Computed values

formula, symmetry, case, method, remark, result
zinc telluride, No. 216, pure shear stress on the (111) plane in the [1-10] direction, r²SCAN, -, E_strain at shear strain γ = 1.4% 0.4 meV atom⁻¹; E_strain at shear strain γ = 3.5% 2.2 meV atom⁻¹; E_strain at shear strain γ = 7% 8.6 meV atom⁻¹; E_strain at shear strain γ = 10.5% 19.1 meV atom⁻¹; E_strain at shear strain γ = 14% 33.3 meV atom⁻¹; E_strain at shear strain γ = 17.5% 50.8 meV atom⁻¹
rhodium, No. 225, "under uniaxial tension along [211], all other stress components relaxed", r²SCAN, "run without spin, though a magnetic state lies lower at the highest stress", energy relative to the unstrained structure at 1% tensile strain 1.8 meV atom⁻¹; energy relative to the unstrained structure at 2.5% tensile strain 10.7 meV atom⁻¹; energy relative to the unstrained structure at 5% tensile strain 40.0 meV atom⁻¹; energy relative to the unstrained structure at 7.5% tensile strain 83.2 meV atom⁻¹
niobium carbide, No. 225, "under uniaxial tension along [111], all other stress components relaxed", r²SCAN, -, energy relative to the unstrained structure at 1% tensile strain 1.6 meV atom⁻¹; energy relative to the unstrained structure at 2.5% tensile strain 9.9 meV atom⁻¹; energy relative to the unstrained structure at 5% tensile strain 38.9 meV atom⁻¹; energy relative to the unstrained structure at 7.5% tensile strain 85.3 meV atom⁻¹; energy relative to the unstrained structure at 10% tensile strain 147.9 meV atom⁻¹
scandium trialuminide, No. 221, "AuCu₃-type structure, shear strain on (110) in [001], with all other stresses allowed to relax", r²SCAN, -, E_strain at shear strain γ = 21% 175.9 meV atom⁻¹